compound & case & functional & ¹³C hyperfine A-tensor eigenvalue closest to zero [MHz] & intermediate-magnitude principal value of the ¹³C hyperfine tensor [MHz] & A(¹³C) principal value (largest in magnitude) [MHz] & core-polarization correction to the ¹³C Fermi-contact hyperfine coupling [MHz] \\
\hline
4H-silicon carbide & B at an interstitial site, 4H polytype, charge +2, spin 1/2, about C3v symmetry, nucleus: C with 1 B at 1.67 Å and 4 Si at 1.94 to 2.02 Å, 1.67 Å from the atom with the most spin, mean of 3 alike & HSE06 & -1.76 & -2.08 & 11.7 & -3.22 \\